Computed values

At the rev-vdW-DF2 level, the CH2CCH* fragmentation step giving CH2C* + CH* on an Cu(111) slab (remark: this method missed its lab check) shows an activation barrier from the adsorbed reactant of 1.62 eV.